Q: What does HSE06 on r²SCAN+rVV10 geometries give for Al0.67Sc0.33N in the flat-layer P6_3/mmc-type hexagonal structure (planarity imposed), 16.7% of cation sites occupied by Ga (epitaxially strained to the (0001) plane of the wurtzite phase at -2% biaxial strain, single Al24Sc16Ga8N48 SQS) (remark: not checked against measurements)?
A: The top of the valence band relative to that in the wurtzite film after aligning at the anion sites is 1.43 eV and the E_CBM − E_CBM(wurtzite film), aligned at the anions is -0.53 eV.

Task: estimate the HSE06 ΔSCF on r²SCAN+rVV10 geometries result for a C atom (in C9H17HfN2O3; bonded to H and 2 C; C-C 1.34 to 1.48 Å) of the adsorbed product of the step O-Hf(C5H5)(NMe2)2* + O3 → O-Hf(NMe2)2(C5H5O3)* (earlier: HfCp(NMe2)3 binds at O-H and loses NMe2 as HNMe2) on (101) face of alpha-cristobalite SiO2 carrying 4.9 hydroxyls per square nanometre as single silanols (adsorbate coverage of 0.61 per nm²) (remark: its lab check passed, but had no case like this; the product may have lower forms).
Answer: C 1s XPS peak position on a binding-energy scale zeroed at the adsorbate-free surface's vacuum level and calibrated with one measured line 290.14 eV

Q: What does ωB97M-V//ωB97X-D3(BJ) give for the gas-phase dissociation SbH2(NHMe)⁻ → SbH(NHMe)⁻ + H (remark: not checked against measurements; the ion is at best metastable)?
A: The D(0 K) is 1.23 eV.

Q: What does binary-encounter-Bethe (BEB) theory on Hartree-Fock orbitals with an ωB97M-V threshold give for gaseous Sn(NMe2)4 (name: tetrakis(dimethylamido)tin (TDMASn)) (remark: not checked against measurements)?
A: The electron-impact total ionization cross section (TICS) at 50 eV is 32.6 Å², the electron-impact total ionization cross section (TICS) at 70 eV is 34.6 Å², the electron-impact total ionization cross section (TICS) at 100 eV is 33.8 Å², the electron-impact total ionization cross section (TICS) at 200 eV is 26.8 Å², the electron-impact total ionization cross section (TICS) at 500 eV is 15.7 Å² and the electron-impact total ionization cross section (TICS) at 1000 eV is 9.51 Å².

Task: estimate the PBE0-D3(BJ) result for the gas-phase reaction TaH(NMe2)4 → Ta(NMe2)3 + HNMe2 (remark: not checked against measurements).
Answer: reaction enthalpy at 298 K 229.3 kJ mol⁻¹ and molar reaction entropy Δ_rS_m at 298 K and 1 bar 186 J/(mol K)

Task: estimate the HSE06 on r²SCAN geometries result for an H atom (of a hydroxyl; nearest O at 0.981 and 1.69 Å; its O has Ga at 2.02 Å (which has 5 O), In at 2.06 Å (5 O)) at interstitial H (charge +1; as a hydroxyl; nearest metals Ga at 2.5 Å, Ga at 2.6 Å, Zn at 2.6 Å, In at 2.7 Å and Ga at 2.9 Å) in amorphous InGaZnO4 with a low mass density of 5.24 g cm⁻³ (remark: such values missed their lab check, which had only other elements; a learned potential made the glass).
Answer: ²H quadrupole coupling C_Q (eQV_zz/h) 0.234 MHz and quadrupolar asymmetry 0.09

Task: estimate the HSE06 on r²SCAN geometries result for a Ga atom (bonded to 4 O; 3.98 Å from the defect) at an O vacancy holding one H (charge -1; as H on metal; the missing O was bonded to 2 In and 1 Ga; nearest metals In at 2.0 Å, In at 2.0 Å, In at 3.4 Å, In at 3.4 Å and In at 3.5 Å) in In-Ga-O in the amorphous phase (In:Ga at. ratio 3:1) (remark: such values missed their lab check; a learned potential made the glass; metals trap two of the electrons, and in HSE06 such forms are almost never as stable as charge +1).
Answer: ⁷¹Ga quadrupolar coupling constant C_Q 15.4 MHz

Q: What does r2SCAN give for an O atom (bonded to 1 In, 1 Ga and 1 Zn; 3.13 Å from the defect) at interstitial H (charge +1; as a hydroxyl; nearest metals Ga at 2.4 Å, In at 2.7 Å, In at 2.7 Å, Ga at 2.9 Å and Ga at 3.1 Å) in amorphous mixed oxide of indium, gallium and zinc in the atomic proportions 4:1:1 (remark: such values missed their lab check; a learned potential made the glass)?
A: The nuclear quadrupole coupling constant C_Q of ¹⁷O is 4.53 MHz and the quadrupolar asymmetry is 0.42.

Task: estimate the ωB97M-V//ωB97X-D3(BJ) result for the gas-phase ion-pair process e⁻ + Sb(SH)2 → Sb(SH)⁺ + SH⁻ + e⁻ (remark: not checked against measurements).
Answer: thermochemical threshold at 0 K 8.04 eV

Task: estimate the one-shot HSE06 on r²SCAN+rVV10 orbitals and geometries result for a Pbcn TiO2 (110) slab model (α-PbO2 prototype, 5 cation layers, no substrate) (bare slab, Miller indices for a 4.5 × 5.5 × 4.9 Å cell) (remark: this method missed its lab check; the k-mesh can miss a band edge).
Answer: ionisation potential from the bulk valence band maximum averaged over the two faces 8.19 eV

Q: What does LAK on r²SCAN geometries give for a Ga atom (neighbours O at 1.85, 1.85, 1.92, 1.93 and 2.14 Å; nearest metal Ga at 2.93 Å; 4.98 Å from the defect) at an O vacancy holding one H (charge 0; as H on metal; the missing O was bonded to 3 Ga; nearest metals Ga at 1.7 Å, Ga at 1.8 Å, Ga at 1.9 Å, Ga at 3.3 Å and Ga at 3.3 Å) in amorphous Ga2O3 (remark: a learned potential made the glass; this form is never the stable one in HSE06)?
A: The local s spin magnetization inside the PAW sphere is 0.003 electrons, the spin-up minus spin-down p occupancy of the atom's PAW sphere is 0.002 electrons and the d-projected spin population within the atomic PAW sphere is 0.001 electrons.

Task: estimate the PBEsol at r²SCAN's lattice result for substitutional carbon on the nitrogen site in beta-Si3N4 (defect charge -1, Cs point symmetry).
Answer: interatomic distance d_C–Si from the defect C, averaged over 3 adjacent Si atoms 1.741 angstrom

Task: estimate the HSE06 result for wurtzite Al0.83Sc0.17N with In on 16.7% of the cation sites (stress-free, one quasi-random Al32Sc8In8N48 cell, single domain) (remark: not checked against measurements).
Answer: elastic stiffness coefficient c11 (Voigt notation) 318 GPa, elastic stiffness coefficient c12 (Voigt notation) 137 GPa, elastic stiffness coefficient c13 (Voigt notation) 119 GPa, elastic stiffness coefficient c33 (Voigt notation) 282 GPa and elastic stiffness coefficient c44 (Voigt notation) 94 GPa

Q: What does r²SCAN+rVV10//rev-vdW-DF2 give for the reaction CH3C(C)C(C)CH3* + O* → CH3C(C)C(C)CH2* + OH* on Ru(10-11) (remark: the same calculation in rev-vdW-DF2 missed its lab check)?
A: The reaction barrier referenced to the separately adsorbed reactants is 1.14 eV.

Q: What does HSE06-D3(BJ)//r²SCAN+rVV10 give for the reaction Hf* + F* + SiI4(g) → HfI* + SiFI3(g) at a top Hf atom (originally bonded to 6 F) on amorphous HfF4 (a-HfF4) (1.39 nm² surface cell) (remark: not checked against measurements; one site of one small amorphous model)?
A: The ligand-uptake reaction energy is -0.23 eV.

Task: estimate the r²SCAN+rVV10 result for a substrate-free alpha-Al2O3 film (R-3c corundum) with (11-20) orientation and 6 layers of cations (H2O adsorbed on both surfaces at 4 per 36 Å² each, indexed to lattice parameters 4.8, 4.8 and 13.0 Å) (remark: not checked against measurements; some molecules are loosely bound and turn easily; sensitive to the arrangement of H).
Answer: mean bond length in cation plane 1 from the higher-E_vac surface 1.892 angstrom, mean bond length in cation plane 2 from the higher-E_vac surface 1.899 angstrom, mean bond length in cation plane 3 from the higher-E_vac surface 1.899 angstrom, mean bond length in cation plane 4 from the higher-E_vac surface 1.899 angstrom, mean bond length in cation plane 5 from the higher-E_vac surface 1.898 angstrom and mean bond length in cation plane 6 from the higher-E_vac surface 1.892 angstrom

Task: estimate the scalar-relativistic PBE0 result for an isolated pair of neutral Br and Rh atoms (lowest electronic state found, relative to the separate atoms) (remark: not checked against measurements).
Answer: interatomic potential at 0.9 Å 288.8 eV, interatomic potential at 1 Å 178.6 eV, interatomic potential at 1.1 Å 110.3 eV, interatomic potential at 1.2 Å 68.12 eV, interatomic potential at 1.3 Å 41.86 eV and interatomic potential at 1.4 Å 25.33 eV

Task: estimate the r2SCAN result for an O atom (bonded to 3 In and 1 Ga at 1.85 to 2.32 Å) in amorphous In-Ga-Zn oxide (In:Ga:Zn = 3:2:1) (defect-free, quenched sample 2) (remark: such values missed their lab check; a learned potential made the glass; the sign means little, as η is near 1).
Answer: nuclear quadrupole coupling constant C_Q of ¹⁷O -2.69 MHz and quadrupolar asymmetry 0.97

Task: estimate the transition-state theory on RPBE//r²SCAN+rVV10 result for the ligand transfer F* + SiCl4 → Cl* + SiFCl3, which hands Cl to a top Ga atom (originally bonded to 5 F) on GaF3(01-12), fivefold site (2.01 nm² surface cell) (remark: r2SCAN+rVV10 missed its lab check on barriers; this method's largest rise lies between other states).
Answer: log10 of the pseudo-first-order rate constant in s⁻¹ per free site, from the gas at 1 Torr and 150 °C -11.9, log10 of the pseudo-first-order rate constant in s⁻¹ per free site, from the gas at 1 Torr and 250 °C -9.6 and log10 of the pseudo-first-order rate constant in s⁻¹ per free site, from the gas at 1 Torr and 350 °C -7.9

Task: estimate the B2GP-PLYP-D3(BJ)//ωB97X-D3(BJ) result for the gas-phase dissociative ionization e⁻ + [AlMe2(OiPr)]2 → AlMe2(OiPr)⁺ + AlMe2(OiPr) + 2 e⁻ (remark: not checked against measurements).
Answer: thermochemical threshold at 0 K 11.53 eV

Q: What does r2SCAN give for SrNi2Ge (P63/mmc, No. 194) (remark: not checked against measurements)?
A: The contribution of open sheets to the total Fermi surface area is 97 % and the contribution of closed hole sheets to the total Fermi surface area is 3 %.

Task: estimate the scalar-relativistic Hartree-Fock result for an isolated system of one neutral tungsten atom and one neutral rhenium atom (lowest state found, referenced to the free atoms) (remark: not checked against measurements; lacks spin-orbit coupling, which matters here).
Answer: interatomic potential at 1.1 Å 165.7 eV, interatomic potential at 1.2 Å 100.7 eV, interatomic potential at 1.3 Å 61.44 eV, interatomic potential at 1.4 Å 37.72 eV, interatomic potential at 1.5 Å 23.46 eV and interatomic potential at 1.6 Å 14.92 eV

Q: What does a collision-limit estimate on PBE0-D3(BJ) give for the gas-phase reaction BiCl2I → BiCl2 + I (remark: not checked against measurements)?
A: The upper bound on log10(k∞/s⁻¹) at 200 °C is -5.5, the upper bound on log10(k∞/s⁻¹) at 300 °C is -1.7 and the upper bound on log10(k∞/s⁻¹) at 400 °C is 1.0.

Task: estimate the RPBE//rev-vdW-DF2 result for the reaction CH3C(O)CC(CH)O* + O* → CH2C(O)CC(CH)O* + OH* on the Mo(110) surface (remark: not checked against measurements).
Answer: reaction energy at infinite separation of the adsorbed species 1.29 eV